{"compound": "cubic Al₃Cu₉Ge", "space_group": "No. 215", "method": "r²SCAN, for the best-conducting or the mean polarisation", "lowest plasmon energy for the electric field along the most conductive direction or averaged over directions [eV]": 16.16}
{"compound": "Na4PdAu3", "space_group": "Im-3m", "method": "r²SCAN, for the best-conducting or the mean polarisation", "remark": "above a zero of ε1 at 0.86 eV that is too damped to count", "lowest plasmon energy for the electric field along the most conductive direction or averaged over directions [eV]": 7.12}
{"compound": "PbCuOSe", "space_group": "P4/nmm", "system": "wavelength: 555, thickness: 200", "method": "PBEsol, for the best-conducting or the mean polarisation", "remark": "above a zero of ε1 at 1.47 eV that is too damped to count", "lowest plasmon energy for the electric field along the most conductive direction or averaged over directions [eV]": 12.24}
{"compound": "cubic Y₃LiO₃N", "space_group": "No. 221", "method": "r²SCAN, for the best-conducting or the mean polarisation", "lowest plasmon energy for the electric field along the most conductive direction or averaged over directions [eV]": 1.92}
{"compound": "tetragonal PdMgSrNa₇", "space_group": "No. 99", "method": "r²SCAN, for the best-conducting or the mean polarisation", "lowest plasmon energy for the electric field along the most conductive direction or averaged over directions [eV]": 6.41}
{"compound": "cubic TiFeSr₂O₆", "space_group": "No. 225", "method": "r²SCAN, for the best-conducting or the mean polarisation", "lowest plasmon energy for the electric field along the most conductive direction or averaged over directions [eV]": 1.27}
{"compound": "tetragonal AlCu₄Li₂Si", "space_group": "No. 123", "method": "r²SCAN, for the best-conducting or the mean polarisation", "lowest plasmon energy for the electric field along the most conductive direction or averaged over directions [eV]": 2.36}
{"compound": "hexagonal AlCu₃Li₂", "space_group": "No. 194", "method": "r²SCAN, for the best-conducting or the mean polarisation", "lowest plasmon energy for the electric field along the most conductive direction or averaged over directions [eV]": 11.53}
{"compound": "cubic Y₆LuSbSe₇", "space_group": "No. 216", "method": "r²SCAN, for the best-conducting or the mean polarisation", "remark": "above a zero of ε1 at 1.79 eV that is too damped to count", "lowest plasmon energy for the electric field along the most conductive direction or averaged over directions [eV]": 16.70}
{"compound": "orthorhombic Tm₃S₄", "space_group": "No. 47", "method": "r²SCAN+rVV10, for the best-conducting or the mean polarisation", "lowest plasmon energy for the electric field along the most conductive direction or averaged over directions [eV]": 1.68}
{"compound": "tetragonal Sr₂K₅O₂", "space_group": "No. 123", "system": "wavelength: 633, thickness: 10", "method": "r²SCAN, for the best-conducting or the mean polarisation", "lowest plasmon energy for the electric field along the most conductive direction or averaged over directions [eV]": 2.96}
{"compound": "Ca2ThN2", "space_group": "R-3m", "method": "r²SCAN+rVV10, for the best-conducting or the mean polarisation", "lowest plasmon energy for the electric field along the most conductive direction or averaged over directions [eV]": 1.88}
{"compound": "rhombohedral Y₂TeI₂", "space_group": "No. 166", "method": "r²SCAN, for the best-conducting or the mean polarisation", "lowest plasmon energy for the electric field along the most conductive direction or averaged over directions [eV]": 2.41}
{"compound": "δ3-MoN", "method": "r²SCAN+rVV10, for the best-conducting or the mean polarisation", "remark": "above a zero of ε1 at 2.13 eV that is too damped to count", "lowest plasmon energy for the electric field along the most conductive direction or averaged over directions [eV]": 13.49}
{"compound": "cubic AuNi₄Tb", "space_group": "No. 216", "method": "r²SCAN, for the best-conducting or the mean polarisation", "remark": "above a zero of ε1 at 0.64 eV that is too damped to count", "lowest plasmon energy for the electric field along the most conductive direction or averaged over directions [eV]": 10.58}
{"compound": "orthorhombic Ti₈Sc₆ZnMgN₁₆", "space_group": "No. 25", "method": "r²SCAN, for the best-conducting or the mean polarisation", "remark": "above a zero of ε1 at 1.69 eV that is too damped to count", "lowest plasmon energy for the electric field along the most conductive direction or averaged over directions [eV]": 12.84}
{"compound": "Ti3Si2N6", "space_group": "P-3m1", "method": "r²SCAN, for the best-conducting or the mean polarisation", "lowest plasmon energy for the electric field along the most conductive direction or averaged over directions [eV]": 1.82}
{"compound": "tetragonal Sn₂SbO₆", "space_group": "No. 136", "method": "r²SCAN+rVV10, for the best-conducting or the mean polarisation", "lowest plasmon energy for the electric field along the most conductive direction or averaged over directions [eV]": 1.31}
{"compound": "monoclinic Zr₆AsS₄", "space_group": "No. 12", "system": "wavelength: 633, thickness: 10", "method": "r²SCAN, for the best-conducting or the mean polarisation", "remark": "above a zero of ε1 at 0.47 eV that is too damped to count", "lowest plasmon energy for the electric field along the most conductive direction or averaged over directions [eV]": 19.51}
{"compound": "rhombohedral Cu₄CaAs₂", "space_group": "No. 166", "method": "r²SCAN, for the best-conducting or the mean polarisation", "remark": "above a zero of ε1 at 0.86 eV that is too damped to count", "lowest plasmon energy for the electric field along the most conductive direction or averaged over directions [eV]": 15.07}
{"compound": "rhombohedral Bi₈SnSe", "space_group": "No. 166", "method": "r²SCAN+rVV10, for the best-conducting or the mean polarisation", "lowest plasmon energy for the electric field along the most conductive direction or averaged over directions [eV]": 5.48}
{"compound": "tetragonal Cu₂LiS₂", "space_group": "No. 122", "method": "r²SCAN, for the best-conducting or the mean polarisation", "lowest plasmon energy for the electric field along the most conductive direction or averaged over directions [eV]": 1.84}
{"compound": "monoclinic ZrCa₄N₃", "space_group": "No. 11", "system": "wavelength: 633, thickness: 10", "method": "r²SCAN, for the best-conducting or the mean polarisation", "lowest plasmon energy for the electric field along the most conductive direction or averaged over directions [eV]": 1.68}
{"compound": "rhombohedral ordered LiIn₀.₅Al₀.₅", "space_group": "No. 166", "method": "r²SCAN, for the best-conducting or the mean polarisation", "remark": "above a zero of ε1 at 0.52 eV that is too damped to count", "lowest plasmon energy for the electric field along the most conductive direction or averaged over directions [eV]": 12.37}
{"compound": "PbBi3Te2", "space_group": "P-3m1", "method": "r²SCAN+rVV10, for the best-conducting or the mean polarisation", "remark": "above a zero of ε1 at 0.78 eV that is too damped to count", "lowest plasmon energy for the electric field along the most conductive direction or averaged over directions [eV]": 5.73}
{"compound": "rhombohedral Mg₂La₃As₂S₂", "space_group": "No. 166", "method": "r²SCAN+rVV10, for the best-conducting or the mean polarisation", "lowest plasmon energy for the electric field along the most conductive direction or averaged over directions [eV]": 1.80}
{"compound": "rhombohedral Al₈Cu₁₁Ni", "space_group": "No. 166", "method": "r²SCAN, for the best-conducting or the mean polarisation", "remark": "above a zero of ε1 at 1.52 eV that is too damped to count", "lowest plasmon energy for the electric field along the most conductive direction or averaged over directions [eV]": 16.51}
{"compound": "K6SrBi", "space_group": "P4/nmm", "system": "wavelength: 633, thickness: 10", "method": "r²SCAN, for the best-conducting or the mean polarisation", "lowest plasmon energy for the electric field along the most conductive direction or averaged over directions [eV]": 1.89}
{"compound": "Cu3In7", "space_group": "Im-3m", "method": "r²SCAN, for the best-conducting or the mean polarisation", "lowest plasmon energy for the electric field along the most conductive direction or averaged over directions [eV]": 11.75}
{"compound": "rhombohedral Y₂LaSr₂Se₄I₂", "space_group": "No. 166", "method": "r²SCAN+rVV10, for the best-conducting or the mean polarisation", "lowest plasmon energy for the electric field along the most conductive direction or averaged over directions [eV]": 1.81}
{"compound": "cubic NbRaO₃", "space_group": "No. 221", "method": "r²SCAN, for the best-conducting or the mean polarisation", "lowest plasmon energy for the electric field along the most conductive direction or averaged over directions [eV]": 2.09}
{"compound": "Li4CuHgGe2", "space_group": "P-4m2", "method": "r²SCAN+rVV10, for the best-conducting or the mean polarisation", "remark": "above a zero of ε1 at 1.62 eV that is too damped to count", "lowest plasmon energy for the electric field along the most conductive direction or averaged over directions [eV]": 13.61}